α-cristobalite SiO2(101) surface with 4.9 single silanol groups per nm², band of the O-H stretch of hydrogen-bonded OH bonded to Si (the lower in wavenumber of 2 such; one mode per cell) at the reacting site after the step O-H* + SiMe2(NMe2)2 → O-SiMe(NMe2)2* + CH4, 1.6 nm² cell by rev-vdW-DF2 (remark: not checked against measurements; the product may have lower forms) => out-of-plane IR intensity per cell 1100 km/mol
Si(100)-(2×1), with one H on each dimer atom, band of the C-H stretch of CH2 bonded to C and N (the lower in wavenumber of 2 such; one mode per cell) at the reacting site after the step Si-H* + Hf(NEtMe)4 → Si-NEtMe* + HfH(NEtMe)3, 1.2 nm² cell by PBEsol (remark: not checked against measurements; the product may have lower forms) => out-of-plane IR intensity per cell 0.0 km/mol